Calculated properties

CaNiF6 in R-3, Cl substituting for F, 1 in 24 by HLE16 => computed largest energy gap near the Fermi level 0.612 eV, computed occupied-unoccupied gap 0.612 eV
MgZnSiO4 in Pmc2_1, Cu substitutional on Mg, 1/4 substitution by r2SCAN meta-GGA => a-axis lattice constant 2.774 angstrom, b 4.956 angstrom, unit-cell parameter c 9.157 angstrom, mean dopant-site bond length (CN = 6) 2.105 angstrom, change in cell volume per atom -0.242 %
PdTe in R-3m, Se substitutional on Te, 1/14 substitution by rVV10 => near-Fermi-level density of states (DOS, window half-width ≈ 0.4 eV) 0.566 states/eV per atom
Sr2Fe3O3S2 in Pbam, neutral O vacancy (6-fold site), 40-atom simulation cell, with respect to the elemental phases by GGA-PBEsol => E_f 4.0 eV
chalcopyrite AgAlTe2, vanadium substitutional on Al, 1/8 substitution by HSE06 hybrid DFT => a-axis lattice constant 6.381 angstrom, unit-cell parameter c 12.14 angstrom, mean dopant-site bond length (CN = 4) 2.653 angstrom, change in cell volume per atom 0.199 %
Mg2Sc3Ag in P4/mmm by MACE-MPA-0 (machine-learned potential) => Hill-averaged shear modulus GH 29.54 GPa, VRH-averaged elastic modulus E 75.22 GPa, elastic stiffness c11 83.89 GPa, elastic stiffness c12 49.77 GPa, elastic stiffness c13 44.77 GPa, elastic stiffness c33 61.32 GPa
Sr2TiO3F2(100) surface in P4/nmm, 5.6 Å thin film by BEEF-vdW => electron affinity 2.9 eV
Nb2WSe2Te4 in P3m1, neutral W on the Te site (site 3 of 4), 36-atom simulation cell, with respect to the elemental phases by PET-OMat-S (machine-learned potential) (remark: doubtful: it includes the strain energy of another functional's geometry) => E_f 3.7 eV
AuAg4In in P-1 by GGA-PBEsol => a-axis lattice constant 4.182 angstrom, b 5.035 angstrom, unit-cell parameter c 5.753 angstrom, mass density 11.84 g cm⁻³, mean nearest-neighbor separation 2.855 angstrom, average bond length from In to its 12 closest atoms 2.914 angstrom
scheelite-type LiScF4(001) surface, 12.5 Å thin film by GGA-PBEsol => electron affinity 3.1 eV
LaZn2As2, (10-11) film, about 10 Å thick (on the ordered crystal's own axes), with Ga for the outermost Zn by HSEsol+SOC => near-Fermi-level density of states (DOS, window half-width ≈ 0.2 eV) 0.178 states/eV per atom
Y4ScAg5 in P4/mmm, (110) surface, 9.9 Å film by r2SCAN meta-GGA => E_vac − EF 3.3 eV